Computed values

compound & system & method & remark & mean formation energy per adsorbate (7.2 per nm², against CH4(g), H2O(g) and H2(g)) [eV] \\
\hline
Si/Ti-terminated (131) surface of C54-type TiSi2 with an adsorbed CH3CH(CH3)O layer (lattice constants a < b < c) & 1.11 nm² cell & optB88-vdW//rev-vdW-DF2 & not checked against measurements; the surface itself rearranges; at best metastable in rev-vdW-DF2; a forced packing, past saturation; may be far too high, as forms that rebuild the surface were set aside & 1.89 \\